[HSE] SnSb2Te4 in R-3m, #166: computed direct band gap = 0.35 eV
[HSE] Be2Si2C3 in I-4m2, #119: computed direct band gap = 2.44 eV, theoretical density = 3.01 g cm⁻³, energy above the convex hull of competing phases = 175 meV/atom
[HSE] Mg5SnO4(BO3)2 in P2/m, #10: computed direct band gap = 3.28 eV
[HSE] Pt(SO4)2 in P-3, #147: computed direct band gap = 3.49 eV